Simulation summary

| compound | case | method | remark | result |
|---|---|---|---|---|
| t-Hf0.5Zr0.5O2 (101) slab in vacuum (P42/nmc, 6 cation layers) | Miller indices referred to a 3.6 × 3.6 × 5.2 Å cell, alternating Hf and Zr planes, 1×2 supercell, clean surfaces | one-shot HSE06 on r²SCAN+rVV10 orbitals and geometries | not checked against measurements; it may have no barrier to the lower form; only metastable | specific surface energy (mean of both faces) 1.1 J/m2; relative energy ΔE referenced to monoclinic P21/c bulk 393.3 meV per cation |
| freestanding (210)-oriented antipolar Pbca ZrO2 thin film with a thickness of 8 cation layers | indexing cell 10.1 Å × 5.3 Å × 5.1 Å, H2O uptake of 6 per 74 Å² per side | one-shot HSE06 on r²SCAN+rVV10 orbitals and geometries | the same calculation in r2SCAN+rVV10 missed its lab check | specific surface energy (mean of both faces, relative to the crystal and free H2O at 0 K) -0.2 J/m2; [E(slab + n H2O) − E(bare slab) − n E(H2O)]/n -1.334 eV |
| 12-cation-layer unsupported (110) slab of anatase TiO2 (space group I41/amd) | HF adsorbed on both faces, 1 per 25 Å² on each | one-shot HSE06 on r²SCAN+rVV10 orbitals and geometries | not checked against measurements | specific surface energy (mean of both faces, relative to the crystal and free HF at 0 K) 0.0 J/m2; [E(slab + n HF) − E(bare slab) − n E(HF)]/n -1.857 eV |